DFT results

formula	functional	Debye mean of the sound speeds [km/s]	highest sound speed in any direction [km/s]	lowest sound speed in any direction [km/s]	acoustic impedance of a polycrystal [MRayl]	least lattice thermal conductivity at 300 K by Cahill's model [W/(m K)]
wurtzite-derived Zn3WN4	r2SCAN	3.35	6.09	2.83	43.1	1.07
pseudobrookite-type iron dititanate	r2SCAN+U	4.47	8.68	3.50	33.6	1.32